Computed values

## cotunnite (PbCl2) (Pnma), temperature: 300, carriers: holes, doping: 19
r2SCAN's bands with HSE06's correction to the gap (with spin-orbit coupling) results
calculated band gap with spin-orbit coupling: 4.08 eV
observed: band gap = 4.88 eV (orthorhombic, 298 K)

## BeLi6O4 (Fd-3m, cubic), temperature: 300, bands: hse06, carriers: holes, doping: 19
derived from HSE06 and from r2SCAN's bands fitted to HSE06's (with spin-orbit coupling) results
calculated band gap with spin-orbit coupling: 6.85 eV

## Sn2RbCsO3 (R-3m, rhombohedral), temperature: 300, carriers: holes, doping: 19
r2SCAN's bands with HSE06's correction to the gap (with spin-orbit coupling) results
calculated band gap with spin-orbit coupling: 1.74 eV

## VCu2LiO4 (I-4, tetragonal), temperature: 900, carriers: electrons, doping: 19
r2SCAN's bands with HSE06's correction to the gap (with spin-orbit coupling) results
calculated band gap with spin-orbit coupling: 2.22 eV